Calculated properties

compound & case & functional & remark & binding energy (positive if bound) relative to 2 separate atoms of interstitial F 7.0 Å into the amorphous InGaZn4O7 (Fermi level at the VBM of amorphous InGaZn4O7) [eV] & binding energy (positive if bound) relative to 2 separate atoms of interstitial F 7.0 Å into the amorphous InGaZn4O7 (Fermi level at mid-gap of amorphous InGaZn4O7) [eV] \\
\hline
missing O atom with 2 F atoms added, near the boundary of amorphous Al2O3 on amorphous InGaZn4O7 & z = 6.4 Å into amorphous InGaZn4O7, with z = 0 at interface 1 & DFT (r2SCAN) & one site in one model; a lower structure may be missing; not checked against measurements & 1.36 & 1.36 \\